Calculated properties

We ran HSE06+D3 on Ga2Te5 (Cmc21) (+1.6% uniaxial strain along [100], other dimensions held) and found that its mean nearest-neighbour (NN) spacing is 2.664 Å, its d_min(Ga–first shell) is 2.568 Å and its distance from gallium to the furthest atom in its first coordination sphere is 2.689 Å.
We ran HSE06 on hexagonal WO3 (#191) (biaxially strained by +2% in the (11-20) plane, cell otherwise fixed) and found that its mean nearest-neighbour (NN) spacing is 1.915 Å, its d_min(W–first shell) is 1.897 Å and its distance from tungsten to the furthest atom in its first coordination sphere is 1.933 Å.
When hexagonal Pt3PdCo4 (#187) (with the lattice vectors of Co4Ni3Pd) is calculated with PBEsol, the mean nearest-neighbour (NN) spacing is 2.488 Å and the ⟨dNN⟩ (Pt site, 12-fold coordination) is 2.495 Å.
We ran r²SCAN on orthorhombic Pt2Cu3Fe4 (#44) (with the lattice vectors of Fe4Pd3Pt2) and found that its mean nearest-neighbour (NN) spacing is 2.581 Å and its ⟨dNN⟩ (Cu site, 12-fold coordination) is 2.710 Å.
We ran HSE06 on monoclinic Ta2SrAs2O11 (#8) (with the lattice vectors of SrTa2V2O11) and found that its mean nearest-neighbour (NN) spacing is 1.802 Å and its ⟨dNN⟩ (As site, 4-fold coordination) is 1.694 Å.
When orthorhombic TaSe5 (#63) (biaxially strained by +1% in the (100) plane, cell otherwise fixed) is calculated with r²SCAN+D3(BJ), the mean nearest-neighbour (NN) spacing is 2.523 Å, the d_min(Ta–first shell) is 2.603 Å and the distance from tantalum to the furthest atom in its first coordination sphere is 2.674 Å.
We ran r²SCAN+D3(BJ) on monoclinic TeBr (#12) (+3.38% shear deformation between [010] and [100]) and found that its mean nearest-neighbour (NN) spacing is 2.741 Å, its d_min(Br–first shell) is 2.570 Å and its distance from bromine to the furthest atom in its first coordination sphere is 2.945 Å.
When La12Sn3Al (P4/mmm) (on the lattice of La12Zn3Al) is calculated with r²SCAN, the mean nearest-neighbour (NN) spacing is 3.495 Å and the ⟨dNN⟩ (Sn site, 12-fold coordination) is 3.513 Å.